Computed values

r²SCAN run on cubic KAlO₂(110) (remark: perhaps lowered by a distortion) finished: surface energy σ = 1.10 J/m2
r²SCAN run on HfZr5N3 [C2/m], (001) surface finished: surface energy σ = 2.32 J/m2
r²SCAN run on orthorhombic MoB(010) finished: surface energy σ = 2.80 J/m2
r²SCAN run on GdZnGe(0001) [P6₃/mmc] finished: surface energy σ = 1.46 J/m2
r²SCAN run on Nd5Ir2 [C2/c], (312) surface finished: surface energy σ = 0.98 J/m2
r²SCAN run on PdAsSe(100) [P2₁3] finished: surface energy σ = 0.48 J/m2
r²SCAN run on ordered Zr₀.₂₅Ti₀.₇₅(0001) [P6₃/mmc] finished: surface energy σ = 2.02 J/m2
r²SCAN run on CePtSi2 [Cmcm], (110) surface finished: surface energy σ = 1.37 J/m2
r²SCAN run on Sr12Ga14O33 [I-4], (310) surface (remark: may be polar) finished: surface energy σ = 0.95 J/m2
r²SCAN run on ZrCu₂Cd(111) [Fm3̄m] finished: surface energy σ = 1.73 J/m2
r²SCAN run on Hf₄RuCu(001) [P4/mmm] finished: surface energy σ = 1.86 J/m2
r2SCAN+rVV10 run on Ca₄Sb₂Te(100) [I4̄2d] finished: surface energy σ = 0.70 J/m2
r²SCAN run on Ca₂SiN₂(001) [P4₂/mbc] finished: surface energy σ = 0.70 J/m2
r²SCAN run on GdV₂O₄(110) [I4₁/amd] finished: surface energy σ = 1.57 J/m2
r²SCAN run on BaSrLaBiO6 [P-1], (1-12) surface finished: surface energy σ = 0.87 J/m2
r²SCAN run on ZnSc4N3 [P63/mmc], (10-10) surface finished: surface energy σ = 1.31 J/m2
r²SCAN run on MgCu₂ Laves phase(111) finished: surface energy σ = 1.42 J/m2
r²SCAN run on InS(101) [Pnnm] finished: surface energy σ = 0.38 J/m2
r²SCAN run on Ba₄Mg(CN₂)₄F₂(100) [I4̄] finished: surface energy σ = 0.51 J/m2
r²SCAN run on LiYI4 [P2/c], (11-1) surface finished: surface energy σ = 0.14 J/m2
r2SCAN+rVV10 run on ZnGaPbBi₃(015) [Imm2] finished: surface energy σ = 0.46 J/m2
r2SCAN+rVV10 run on Sc₅GeTe₄(011̄2) [R3̄m] finished: surface energy σ = 0.91 J/m2
r2SCAN+rVV10 run on PdCd₈In₁₅Ge₈As₃₂(101) [I4̄] finished: surface energy σ = 0.82 J/m2
r²SCAN run on YTi4N5 [Immm], (010) surface finished: surface energy σ = 1.15 J/m2